reaction H2* + F* → HF* + H* on Al-terminated D023-ZrAl3(110)
functional: harmonic transition-state theory on r2SCAN+rVV10//rev-vdW-DF2
remark: the same calculation in rev-vdW-DF2 missed its lab check on barriers; no saddle was found on the path
lg(k_f/s⁻¹) at 200 °C, site-normalised, unit coverages: -6.0
lg(k_f/s⁻¹) at 300 °C, site-normalised, unit coverages: -3.0
lg(k_f/s⁻¹) at 400 °C, site-normalised, unit coverages: -0.8
log10(k_rev/s⁻¹) at 300 °C, per site at unit coverages: 12.0

protolytic ligand substitution of Al(CH3)2Cl(g) with (CH3)3CNH2(g) that produces Al((CH3)3CNH)(CH3)Cl(g) and releases CH4(g)
functional: transition-state theory with Eckart tunneling on r2SCAN-D4//ωB97X-D3(BJ)
remark: the same calculation in ωB97M-V missed its lab check on rates
log10 of the bimolecular rate constant in cm³/(molecule·s) at 100 °C (high-pressure limit): -15.0
log10 of the bimolecular rate constant in cm³/(molecule·s) at 200 °C (high-pressure limit): -15.1
log10 of the bimolecular rate constant in cm³/(molecule·s) at 300 °C (high-pressure limit): -15.2
log10 of the bimolecular rate constant in cm³/(molecule·s) at 400 °C (high-pressure limit): -15.2

HfSiO4 (I41/amd), Al on Si's site next to P on Si's site, charge +1, spin 1/2, about Cs symmetry, nucleus: Hf with 8 O at 2.06 to 2.29 Å, 2.2 Å from the atom with the most spin
functional: DD-PBE0 on HSE06 geometries
remark: the isotropic part lacks core polarization
isotropic component of the ¹⁷⁷Hf hyperfine tensor: -14.2 MHz
axial part (A∥ − A_iso)/2 of the ¹⁷⁷Hf hyperfine tensor: -0.85 MHz

a-In-Ga-O (cation ratio In:Ga = 2:1), In atom (bonded to 5 O; 3.95 Å from the defect) at an O vacancy holding one H (charge -1; as H on metal; the missing O was bonded to 2 In and 2 Ga; nearest metals In at 1.6 Å, In at 2.0 Å, Ga at 2.2 Å, Ga at 3.0 Å and Ga at 3.3 Å)
functional: HSE06 on r2SCAN geometries
remark: such values missed their lab check, which had only other elements; a learned potential made the glass; it may ionize in a larger cell; metals trap two of the electrons, and in HSE06 such forms are almost never as stable as charge +1; includes a lasting rearrangement of the glass
C_Q(¹¹⁵In): -423 MHz